DFT results

formula; symmetry; system; method; remark; CBM effective mass [mₑ]
WMoS2Te2; P3m1; -; PBE+D3(BJ); -; 0.50
LaYBr3Cl3; P3; 2 + 2 superlattice; DFT-PBEsol; doubtful; 1.75
NaLiBi2Te4; I-4m2; 1 + 1 superlattice; AM05; doubtful: the gap is so narrow that the bands may be inverted; 0.05
AlBN2; P3m1; -; DFT-PBEsol; -; 0.49